DFT results

With LDA, we obtain for trigonal CrHf₄NbN₆ (space group P-3m1) (+2.4% strain applied along the [0001] axis) a magnetic moment of 0.2 Bohr magnetons per atom. With PBE, we obtain for monoclinic RuCo₄Cu (space group C2/m) a magnetic moment of 1.0 Bohr magnetons per atom. With PBE+U, we obtain for orthorhombic Y₂CoOsO₇ (space group Imma) a magnetic moment of 0.1 Bohr magnetons per atom. With PBE, we obtain for CoCu (space group Pm-3m) (on the lattice of CoPd) a magnetic moment of 0.9 Bohr magnetons per atom.